Computed values

crystal	space group	method	result
rhombohedral NaSr₃BiO₆	No. 167	r²SCAN	abs(CQ) for Sr 33.7 MHz; maximum strontium nuclear quadrupole resonance (NQR) frequency 5.59 MHz; EFG Vzz (Bi) 0.40 ×10²¹ V/m²; quadrupole asymmetry parameter for bismuth 0.00; abs(CQ) for Bi 4.08 MHz; maximum bismuth nuclear quadrupole resonance (NQR) frequency 0.680 MHz
SrZn2	P6/mmm	r²SCAN	abs(CQ) for Zn 20.1 MHz; maximum zinc nuclear quadrupole resonance (NQR) frequency 6.04 MHz
monoclinic Cu₈Zn₂Al	No. 12	r²SCAN	abs(CQ) for Al 0.976 MHz; maximum aluminum nuclear quadrupole resonance (NQR) frequency 0.290 MHz
tetragonal SrAgGa₂Al	No. 119	r²SCAN	abs(CQ) for Al 3.81 MHz; maximum aluminum nuclear quadrupole resonance (NQR) frequency 1.14 MHz
tetragonal LaMoO₄	No. 88	r2SCAN+U	abs(CQ) for Mo 2.08 MHz; maximum molybdenum nuclear quadrupole resonance (NQR) frequency 0.624 MHz; EFG Vzz (O) 3.97 ×10²¹ V/m²; quadrupole asymmetry parameter for oxygen 0.99; abs(CQ) for O 2.46 MHz; maximum oxygen nuclear quadrupole resonance (NQR) frequency 0.652 MHz
cubic ZrMoCr₄	No. 216	r²SCAN	abs(CQ) for Mo 0.582 MHz; maximum molybdenum nuclear quadrupole resonance (NQR) frequency 0.175 MHz; EFG Vzz (Cr) -1.96 ×10²¹ V/m²; quadrupole asymmetry parameter for chromium 0.38; abs(CQ) for Cr 7.12 MHz; maximum chromium nuclear quadrupole resonance (NQR) frequency 3.64 MHz
monoclinic NaHgAlCl₆	No. 5	r2SCAN+rVV10	abs(CQ) for Al 7.16 MHz; maximum aluminum nuclear quadrupole resonance (NQR) frequency 2.05 MHz
tetragonal Sr₂MgPt₄Ga₃	No. 115	r²SCAN	abs(CQ) for Mg 1.85 MHz; maximum magnesium nuclear quadrupole resonance (NQR) frequency 0.555 MHz
trigonal Ti₃NbGa₂	No. 164	r²SCAN	abs(CQ) for Ga 8.46 MHz; maximum gallium nuclear quadrupole resonance (NQR) frequency 4.23 MHz
tetragonal HfNiPd	No. 107	r²SCAN	abs(CQ) for Ni 22.5 MHz; maximum nickel nuclear quadrupole resonance (NQR) frequency 11.2 MHz; EFG Vzz (Pd) -7.99 ×10²¹ V/m²; quadrupole asymmetry parameter for palladium 0.00; abs(CQ) for Pd 128 MHz; maximum palladium nuclear quadrupole resonance (NQR) frequency 38.3 MHz
hexagonal Ca₂PtAl₃	No. 194	r²SCAN	abs(CQ) for Al 5.05 MHz; maximum aluminum nuclear quadrupole resonance (NQR) frequency 1.51 MHz
LiAl₂(OH)₆Br layered double hydroxide	-	r2SCAN+rVV10	abs(CQ) for Br 2.16 MHz; maximum bromine nuclear quadrupole resonance (NQR) frequency 1.08 MHz
hexagonal CaGaGe	No. 194	r²SCAN	abs(CQ) for Ge 15.5 MHz; maximum germanium nuclear quadrupole resonance (NQR) frequency 2.59 MHz
monoclinic Ba₃Zn₂Ge₂	No. 12	r²SCAN	abs(CQ) for Ge 49.9 MHz; maximum germanium nuclear quadrupole resonance (NQR) frequency 8.09 MHz
hexagonal Ca₂Au₂AsP	No. 187	r²SCAN	abs(CQ) for As 96.7 MHz; maximum arsenic nuclear quadrupole resonance (NQR) frequency 48.3 MHz; EFG Vzz (P) -7.15 ×10²¹ V/m²; quadrupole asymmetry parameter for phosphorus 0.00
hexagonal Zr₄BiSbP₂	No. 187	r²SCAN	abs(CQ) for Sb 77.1 MHz; maximum antimony nuclear quadrupole resonance (NQR) frequency 23.1 MHz; EFG Vzz (P) 0.41 ×10²¹ V/m²; quadrupole asymmetry parameter for phosphorus 0.00
orthorhombic BaGd₂NiO₅	No. 71	r2SCAN+U	abs(CQ) for Gd 425 MHz; maximum gadolinium nuclear quadrupole resonance (NQR) frequency 220 MHz; EFG Vzz (Ni) -12.4 ×10²¹ V/m²; quadrupole asymmetry parameter for nickel 0.05; abs(CQ) for Ni 48.7 MHz; maximum nickel nuclear quadrupole resonance (NQR) frequency 24.3 MHz
tetragonal GdYCu₂O₂Te₂	No. 99	r²SCAN	abs(CQ) for O 0.232 MHz; maximum oxygen nuclear quadrupole resonance (NQR) frequency 0.064 MHz
Cr2GeN	Cmcm	r²SCAN	abs(CQ) for Ge 74.9 MHz; maximum germanium nuclear quadrupole resonance (NQR) frequency 12.4 MHz; EFG Vzz (N) 0.46 ×10²¹ V/m²; quadrupole asymmetry parameter for nitrogen 0.79; abs(CQ) for N 0.228 MHz; maximum nitrogen nuclear quadrupole resonance (NQR) frequency 0.215 MHz
rhombohedral LiHoS₂	No. 166	r²SCAN	abs(CQ) for S 0.456 MHz; maximum sulfur nuclear quadrupole resonance (NQR) frequency 0.228 MHz
orthorhombic LaBiTe	No. 62	r2SCAN+rVV10	abs(CQ) for Bi 947 MHz; maximum bismuth nuclear quadrupole resonance (NQR) frequency 158 MHz; EFG Vzz (Te) -2.73 ×10²¹ V/m²; quadrupole asymmetry parameter for tellurium 0.55
Ba4NpZr3O12	Im-3m	r2SCAN+U	abs(CQ) for Zr 23.2 MHz; maximum zirconium nuclear quadrupole resonance (NQR) frequency 6.95 MHz
HfCuAl	Imma	r²SCAN	abs(CQ) for Cu 13.5 MHz; maximum copper nuclear quadrupole resonance (NQR) frequency 7.46 MHz; EFG Vzz (Al) 1.13 ×10²¹ V/m²; quadrupole asymmetry parameter for aluminum 0.01; abs(CQ) for Al 3.99 MHz; maximum aluminum nuclear quadrupole resonance (NQR) frequency 1.20 MHz
trigonal Sc₂MnZn₆	No. 164	r²SCAN	abs(CQ) for Mn 4.51 MHz; maximum manganese nuclear quadrupole resonance (NQR) frequency 1.35 MHz; EFG Vzz (Zn) -1.39 ×10²¹ V/m²; quadrupole asymmetry parameter for zinc 0.87; abs(CQ) for Zn 4.09 MHz; maximum zinc nuclear quadrupole resonance (NQR) frequency 1.11 MHz